DFT results

Calculations on F on O's site next to Mg on Hf's site in HfZrO4 (Pc) (polar orthorhombic phase, Hf and Zr in alternate (001) planes, charge 0, spin 1/2, on the O site with 1 Hf and 2 Zr at a mean 2.11 Å, about C1 symmetry, nucleus: Zr with 7 O at 2.01 to 2.27 Å, 2.27 Å from the atom with the most spin) with HSE06 (remark: this charge is never the stable one; the isotropic part is numerically unsure by about 3 MHz; the isotropic part lacks core polarization) yield an A(⁹¹Zr) principal value (smallest in magnitude) of 8.41 MHz, an intermediate-magnitude principal value of the ⁹¹Zr hyperfine tensor of 8.47 MHz and a ⁹¹Zr hyperfine interaction tensor eigenvalue of greatest magnitude of 9.20 MHz.

With HSE06, we obtain for the (Si_Zr + C_O) complex in monoclinic ZrO2 (charge +3, spin 1/2, on the O site with 3 Zr at a mean 2.09 Å, about C1 symmetry, nucleus: Zr with 7 O at 2.03 to 2.35 Å, 3.37 Å from the atom with the most spin) (remark: the isotropic part is numerically unsure by about 3 MHz; the isotropic part lacks core polarization) an A(⁹¹Zr) principal value (smallest in magnitude) of -4.52 MHz, an intermediate-magnitude principal value of the ⁹¹Zr hyperfine tensor of -4.74 MHz and a ⁹¹Zr hyperfine interaction tensor eigenvalue of greatest magnitude of -7.79 MHz.

Calculations on the (H_i + Vac_O) complex in tetragonal ZrSiO4 (I41/amd) (charge -2, spin 1/2, about C1 symmetry, nucleus: Zr with 1 H at 1.87 Å and 6 O at 2.23 to 2.66 Å, with the most spin) with HSE06 (remark: hardly checked against measurements for such a metal; much of the isotropic part may be the PAW potential's error; the isotropic part is numerically unsure by about 3 MHz; the orbital term is left out, and may be large; the isotropic part lacks core polarization) yield an A(⁹¹Zr) principal value (smallest in magnitude) of 45.3 MHz, an intermediate-magnitude principal value of the ⁹¹Zr hyperfine tensor of 60.6 MHz and a ⁹¹Zr hyperfine interaction tensor eigenvalue of greatest magnitude of 90.9 MHz.